DFT (PBEsol) run on Nb₃W [Immm] finished: lowest optical phonon at the zone centre (negative if imaginary) = 149.3 cm⁻¹
DFT (PBEsol) run on Nb₄Cu₃ [P6/mmm] finished: lowest optical phonon at the zone centre (negative if imaginary) = 107.7 cm⁻¹
DFT (r2SCAN) run on CdBi₂ [P3̄m1] finished: lowest optical phonon at the zone centre (negative if imaginary) = 42.55 cm⁻¹
DFT (LDA) run on carbon dioxide [Pa3̄], at 4 GPa finished: lowest optical phonon at the zone centre (negative if imaginary) = 117.5 cm⁻¹